When a F atom occupying an O lattice site in rhombohedral BaTiO3 (R3m, No. 160) is calculated with r²SCAN with HSE06 band edges (remark: further charges may be stable), the number of unpaired spins in charge state +1 is 0.00 and the number of unpaired spins in charge state 0 is 1. We ran r²SCAN on the HfS2 (110) surface (Fd-3m, No. 227) (terminated by half a plane of HfS2 over HfS2) and found that its perpendicular relaxation of the outermost sulfur atoms away from the slab's central plane is 0.12 Å and its perpendicular relaxation of the outermost hafnium atoms away from the slab's central plane is -0.54 Å. When the CsVF4 (10-1) surface (P2/c, No. 13) (terminated by Cs2F2 over 3 F, from the bulk band edges) is calculated with HSE, the EA is 1.26 eV. We ran r²SCAN with HSE06 band edges on Mn on Ag's site in Ag3AuSe2 (I4132) (remark: further charges may be stable) and found that its number of unpaired spins in charge state +1 is 5. When Si on As's site in Ca2BiO2(AsO4) (Cmc21) is calculated with r²SCAN with HSE06 band edges (remark: further charges may be stable), the no-phonon line energy for electron trapping by the defect in charge state 0 is 3.54 eV, the lattice relaxation energy for electron capture by the 0 charge state is 1.23 eV, the mean energy of the phonons coupled to electron capture by a center of charge 0 is 59 meV, the lower limit of the Huang-Rhys parameter for electron capture at q = 0 is 20.9, the classical electron capture barrier ΔEb (initial charge 0) is 1.09 eV and the luminescence peak if a centre of charge 0 captures an electron radiatively is 2.31 eV. When interstitial Mo in Y2Mo4O15 (P21/c) is calculated with r²SCAN with HSE06 band edges, the no-phonon line energy for electron trapping by the defect in charge state +4 is 3.11 eV, the lattice relaxation energy for electron capture by the +4 charge state is 0.65 eV, the mean energy of the phonons coupled to electron capture by a center of charge +4 is 82 meV, the lower limit of the Huang-Rhys parameter for electron capture at q = +4 is 8.0, the classical electron capture barrier ΔEb (initial charge +4) is 2.31 eV and the luminescence peak if a centre of charge +4 captures an electron radiatively is 2.46 eV. We ran r²SCAN on the Sr3MoO6 (001) surface (P21/c, No. 14) (terminated by O over O and SrMo, from the bulk band edges) and found that its valence band maximum below the vacuum level is 5.54 eV. We ran r²SCAN on a neutral Cu vacancy in pseudolyonsite (Cu3V2O8) (2a position, fractional coordinates 0, 0, 0, copper-rich environment) and found that its defect formation energy is 3.22 eV.